Simulation summary

amorphous InGaZnO4 of low density (5.24 g/cm³), O atom (bonded to 3 In and 1 Ga; 3.41 Å from the defect) at an O vacancy with one H 3.9 Å away (charge -1; as H on metal; the missing O was bonded to 2 In and 1 Ga; the metals nearest to the vacant site are In at 1.6 Å, In at 2.0 Å, In at 2.9 Å, In at 3.5 Å and Ga at 3.5 Å) | DFT-r2SCAN (remark: not checked against measurements; a learned potential made the glass; metals trap two of the electrons, and in HSE06 such forms are almost never as stable as charge +1; without the cell's charged background, about 0.2 eV higher per unit of positive charge; with the core hole its sign may differ) | O 1s XPS binding energy shift (initial-state approximation) referenced to the mean of all O sites in the defect-free film 0.49 eV | initial-state contribution to the O 1s binding energy shift, referenced to the same atom with no defect present 0.08 eV
a-InZnO (In:Zn = 5:1), O atom (bonded to 2 In and 1 Zn; 3.80 Å from the defect) at interstitial H (charge -1; as a hydroxyl; nearest metals Zn at 2.3 Å, Zn at 2.6 Å, In at 2.7 Å, In at 2.7 Å and In at 3.0 Å) | DFT-r2SCAN (remark: not checked against measurements; a learned potential made the glass; it may ionize in a larger cell; metals trap two of the electrons, and in HSE06 such forms are almost never as stable as charge +1; includes a lasting rearrangement of the glass; without the cell's charged background, about 0.2 eV higher per unit of positive charge; with the core hole its sign may differ) | O 1s XPS binding energy shift (initial-state approximation) referenced to the mean of all O sites in the defect-free film 0.20 eV | initial-state contribution to the O 1s binding energy shift, referenced to the same atom with no defect present 0.02 eV